DFT results

Compound & System & Theory & Remark & Result \\
\hline
H interstitial in 4:1:1 (In:Ga:Sn) amorphous In-Ga-Sn oxide & realization no. 6 of the 155-atom cell & HSE06 + transition-state theory with r2SCAN prefactors & a learned potential made the glass; the activation energy is too high, to judge by measurements on In-Ga-Zn oxides & log10 of the defect's diffusivity in cm²/s (charge +1, at 100 °C) -21.6; log10 of the defect's diffusivity in cm²/s (charge +1, at 200 °C) -17.1; log10 of the defect's diffusivity in cm²/s (charge +1, at 300 °C) -14.3; log10 of the defect's diffusivity in cm²/s (charge +1, at 400 °C) -12.3 \\
H interstitial in 1:1:1 (In:Ga:Mg) amorphous In-Ga-Mg oxide & realization no. 3 of the 154-atom cell & HISS + transition-state theory with r2SCAN prefactors & a learned potential made the glass; the activation energy is too high, to judge by measurements on In-Ga-Zn oxides & log10 of the defect's diffusivity in cm²/s (charge +1, at 100 °C) -21.8; log10 of the defect's diffusivity in cm²/s (charge +1, at 200 °C) -17.4; log10 of the defect's diffusivity in cm²/s (charge +1, at 300 °C) -14.5; log10 of the defect's diffusivity in cm²/s (charge +1, at 400 °C) -12.5 \\
interstitial H in amorphous In-Si oxide (In:Si = 5:1) & 155-atom sample no. 6 & r2SCAN + transition-state theory & a learned potential made the glass; the activation energy is too high, to judge by measurements on In-Ga-Zn oxides & log10 of the defect's diffusivity in cm²/s (charge +1, at 100 °C) -21.8; log10 of the defect's diffusivity in cm²/s (charge +1, at 200 °C) -17.4; log10 of the defect's diffusivity in cm²/s (charge +1, at 300 °C) -14.6; log10 of the defect's diffusivity in cm²/s (charge +1, at 400 °C) -12.6 \\
H interstitial defect in amorphous InGaZnO₄, cooling rate = 3 K/ps & mean over samples & HSE06 + transition-state theory with r2SCAN prefactors & a learned potential made the glass; the activation energy is too high, to judge by measurements & log10 of the defect's diffusivity in cm²/s (charge +1, at 100 °C) -17.4; log10 of the defect's diffusivity in cm²/s (charge +1, at 200 °C) -14.0 \\
interstitial H in amorphous Ga-Zn oxide (Ga:Zn = 1:1) & 162-atom sample no. 7 & DD-PBE0 + transition-state theory with r2SCAN prefactors & a learned potential made the glass; the activation energy is too high, to judge by measurements & log10 of the defect's diffusivity in cm²/s (at 100 °C, Fermi level at the conduction band minimum, with trapping at charge -1) -27.3; log10 of the defect's diffusivity in cm²/s (at 200 °C, Fermi level at the conduction band minimum, with trapping at charge -1) -21.9; log10 of the defect's diffusivity in cm²/s (at 300 °C, Fermi level at the conduction band minimum, with trapping at charge -1) -18.3; log10 of the defect's diffusivity in cm²/s (at 400 °C, Fermi level at the conduction band minimum, with trapping at charge -1) -15.8 \\
H_i in a-In-Ge-O (In:Ge = 5:1) & mean over samples & HSE06 (relaxed in HSE06) + transition-state theory with r2SCAN prefactors & a learned potential made the glass; the activation energy is too high, to judge by measurements on In-Ga-Zn oxides & log10 of the defect's diffusivity in cm²/s (charge +1, at 100 °C) -16.7; log10 of the defect's diffusivity in cm²/s (charge +1, at 200 °C) -13.6; log10 of the defect's diffusivity in cm²/s (charge +1, at 300 °C) -11.5; log10 of the defect's diffusivity in cm²/s (charge +1, at 400 °C) -10.1 \\
H interstitial in 3:1:2 (In:Hf:Zn) amorphous In-Hf-Zn oxide & realization no. 3 of the 145-atom cell & HSE06 + transition-state theory with r2SCAN prefactors & a learned potential made the glass; the activation energy is too high, to judge by measurements on In-Ga-Zn oxides & log10 of the defect's diffusivity in cm²/s (charge +1, at 100 °C) -18.5; log10 of the defect's diffusivity in cm²/s (charge +1, at 200 °C) -14.9; log10 of the defect's diffusivity in cm²/s (charge +1, at 300 °C) -12.6; log10 of the defect's diffusivity in cm²/s (charge +1, at 400 °C) -11.0 \\
H interstitial in 1:2:1 (In:Ga:Zn) amorphous In-Ga-Zn oxide & realization no. 6 of the 171-atom cell & HISS + transition-state theory with r2SCAN prefactors & a learned potential made the glass; the activation energy is too high, to judge by measurements & log10 of the defect's diffusivity in cm²/s (charge +1, at 100 °C) -15.7; log10 of the defect's diffusivity in cm²/s (charge +1, at 200 °C) -12.9; log10 of the defect's diffusivity in cm²/s (charge +1, at 300 °C) -11.1; log10 of the defect's diffusivity in cm²/s (charge +1, at 400 °C) -9.8 \\
interstitial H in amorphous In-Ga-Sn-Zn oxide (In:Ga:Sn:Zn = 2:1:1:2) & 145-atom sample no. 3 & HSE06 + transition-state theory with r2SCAN prefactors & a learned potential made the glass; the activation energy is too high, to judge by measurements on In-Ga-Zn oxides & log10 of the defect's diffusivity in cm²/s (at 100 °C, Fermi level at the conduction band minimum, with trapping at charge -1) -14.8; log10 of the defect's diffusivity in cm²/s (at 200 °C, Fermi level at the conduction band minimum, with trapping at charge -1) -12.0; log10 of the defect's diffusivity in cm²/s (at 300 °C, Fermi level at the conduction band minimum, with trapping at charge -1) -10.2; log10 of the defect's diffusivity in cm²/s (at 400 °C, Fermi level at the conduction band minimum, with trapping at charge -1) -8.9 \\